{"formula": "CdSn2Se2S", "sg": "I4/mmm", "xc": "DFT (LDA)", "remark": "doubtful: it includes the strain energy of another functional's geometry", "ΔH_mix relative to CdSn₂S₃ (I4/mmm) and CdSn₂Se₃ (I4/mmm) [meV/atom]": 14.50}